Simulation summary

gas-phase oxidative addition Ir(C2H4)Cp + H2O → IrH(C2H4)Cp(OH)
functional: transition-state theory with Eckart tunneling on r2SCAN-D4//ωB97X-D3(BJ)
remark: the same calculation in ωB97M-V missed its lab check on rates; may be far slower at low pressure
log10 of the high-pressure-limit rate constant (cm³ molecule⁻¹ s⁻¹) at 100 °C: -12.4
log10 of the high-pressure-limit rate constant (cm³ molecule⁻¹ s⁻¹) at 200 °C: -12.6
log10 of the high-pressure-limit rate constant (cm³ molecule⁻¹ s⁻¹) at 300 °C: -12.7
log10 of the high-pressure-limit rate constant (cm³ molecule⁻¹ s⁻¹) at 400 °C: -12.8